rhombohedral F6 Ni1 Pt1 [R-3, no. 148] by r2SCAN+U -> n(Ni 3d) per atom summed over filled states 8.1, occupied Ni 3d band centre relative to the VBM -2.28 eV, n(Pt 5d) per atom summed over filled states 7.4, occupied Pt 5d band centre relative to the VBM -3.20 eV, n(F 2p) per atom summed over filled states 5.6, occupied F 2p band centre relative to the VBM -3.73 eV
rhombohedral Mn1 Na4 S8 Sn3 [R-3m, no. 166] by DFT-r2SCAN -> minimum Mn–S interatomic distance 2.61 Å, minimum Sn–S interatomic distance 2.65 Å, minimum Na–S interatomic distance 2.84 Å
orthorhombic Br2 O1 Pu1 [Immm, no. 71] by r2SCAN+rVV10 -> net magnetization 1.00 μ_B/atom
cubic As2 Ba4 S1 [Fd-3m, no. 227] by DFT-r2SCAN -> non-SOC r2SCAN band gap 1.14 eV
ScFe3Si2 [P6/mmm] by DFT-r2SCAN -> minimum Fe–Si interatomic distance 2.37 Å, minimum Sc–Si interatomic distance 2.86 Å
Chevrel-phase TmMo6S8 by DFT-r2SCAN -> interband ε2 at 3 eV 14, interband ε2 at 5 eV 12
Y2PdPt [P21/m] by DFT-r2SCAN -> abs. cross section per particle volume (small sphere in water, 400–700 nm) 20 μm²/μm³, abs. cross section per particle volume (small sphere in water, 700–1350 nm) 7.7 μm²/μm³
tetragonal ordered Mg0.2Hg0.4Cd0.4Te [I-4m2, no. 119] by r2SCAN+rVV10 -> electron effective mass mn* (density of states) 0.077 m_e, NC (300 K) 5.3e+17 cm^-3, energy separation between the two lowest conduction bands 1.53 eV, mh* 0.65 m_e, mh* (DOS) 1.4 m_e, effective DOS Nv (T = 300 K) 4e+19 cm^-3